DFT results

VMg$_3$O$_4$ [#221], temperature: 300 | r²SCAN+U | share of the heat-carrying phonons' scattering that is by four-phonon collisions at 300 K by the Boltzmann equation in r2SCAN+U: 8.5 % | free path beyond which half of the heat is carried at 300 K by the Boltzmann equation in r2SCAN+U: 84.2 nm | rise in the lattice thermal conductivity in r2SCAN+U at 300 K with one isotope of each element: 5.1 %